DFT results

Q: What does DFT-r2SCAN give for a substitutional Sc impurity at the Ga site next to a substitutional B impurity at the Ga site (Sc_Ga–B_Ga) in GaN (charge 0, atom: N with 1 B at 1.61 Å, 2 Ga at 1.98 Å and 1 Sc at 2.10 Å, 1.6 Å from the defect)?
A: The Bader charge of N (ground state) is -1.81 e and the change in the Bader charge of N (from the perfect crystal) is -0.20 e.

Task: estimate the r2SCAN on r2SCAN+rVV10 geometries result for an N atom (in a molecule with no bond to the surface; bonded to 2 C and Zr; accepting an H bond from N; one of 4 alike) of intact adsorbed Zr(NEtMe)4 on β-Si3N4(0001) with 6.0 NH2 and 6.0 NH per nm² (coverage 0.67 per nm²).
Answer: Bader charge of N (ground state) -1.30 e, Bader charge of N (with the core hole, counting its charge) -1.21 e, adsorbate's gain of Bader electrons with the core hole (which overstates the charge transfer) 0.07 and range of the initial-state N 1s shifts over the like atoms (highest less lowest) 0.24 eV

Q: What does DFT-r2SCAN give for a N self-interstitial next to a substitutional Zr impurity at the Al site (N_i–Zr_Al) in AlN (charge 0)?
A: The Bader charge of N (one atom 1.0 Å from the defect's centre) is -1.43 e, the Bader charge of N (one atom 1.5 Å from the defect's centre) is -1.44 e, the Bader charge of N (one atom 2.3 Å from the defect's centre) is -2.24 e, the Bader charge of Al (one atom 2.4 Å from the defect's centre) is 2.43 e, the Bader charge of N (one atom 2.4 Å from the defect's centre) is -2.20 e and the Bader charge of Al (one atom 2.5 Å from the defect's centre) is 2.39 e.